Simulation summary

| Crystal | Space group | System | measured | Functional | Result |
|---|---|---|---|---|---|
| Hg1 S1 | P6₃mc, no. 186 | - | Hg1 S1 (α (cinnabar), P3121): formation enthalpy = -58.2 kJ/mol (298 K) | PBE | E_form -0.12 eV per atom |
| HfTiSiGe | Pm | -2% biaxial strain in the (001) plane | - | PBEsol | atomic volume 15.9 Å³/atom |
| RhPtTi2 | P4/mmm | - | - | PBEsol | calculated energy gap 0.00 eV |
| ordered Ga₀.₅Al₁.₅O₃ | R-3, no. 148 | -2% biaxial strain parallel to (0001) | - | PBEsol | a 4.751 Å; lattice parameter c 14.05 Å; density 4.476 g/cm³; nearest-neighbor distance averaged over all atoms 1.845 Å; minimum distance from Al to its nearest neighbors 1.821 Å; distance from Al to its farthest first-shell neighbor 1.986 Å |